spin-polarized r²SCAN+rVV10 on geometries relaxed without spin run on (001)-oriented polar orthorhombic ZrO₂ (space group Pca2_1) between short-circuited titanium-terminated TiC(111) electrodes, 8 cation monolayers, rocksalt TiC epitaxially strained to the ferroelectric, atomically sharp interfaces, monodomain, P referenced to the Fm-3m fluorite phase (remark: the same calculation in r2SCAN+rVV10 missed its lab check; includes any change in the interface's bonding) finished: change in the interfacial barrier E_C − E_F on ferroelectric switching (P away from minus toward the electrode) = 0.13 eV
DFT-HSE06 run on 4H-silicon carbide in P6₃mc, N in an interstitial position adjacent to Ti replacing Si (Nᵢ–Ti_Si), 4H polytype, charge +2, spin 1/2, on the quasi-cubic site of Si, about Cs symmetry, nucleus: Si with 4 C at 1.84 to 1.90 Å, 2.69 Å from the atom with the most spin, mean of 2 alike finished: integrated spin magnetization in the atom's Voronoi volume = 0.060 electrons, s contribution to the site's PAW-sphere spin magnetisation = 0.007 electrons, p-orbital spin population in the atom's PAW sphere = 0.039 electrons, d contribution to the site's PAW-sphere spin magnetisation = 0.008 electrons
DFT-r2SCAN run on Si vacancy with added 3 H near the interface of HfO2/SiO2 on Si(001), top interface SiO₂/Si(001), no. 1, 3.0 Å on the Si side (remark: one site in one model; a nearby site is lower; a lower state of another sort isn't counted; not checked against measurements) finished: passivation energy relative to H₂ molecules (negative if exothermic) with the Fermi level at Si midgap = -2.43 eV
rev-vdW-DF2//r²SCAN+rVV10 run on Ir(100) + 6.8 H/nm² (adsorbed on the bare surface), cell area 1.18 nm² (remark: r2SCAN+rVV10 missed its lab check on level shifts) finished: Φ(modified) − Φ(unmodified) = -0.02 eV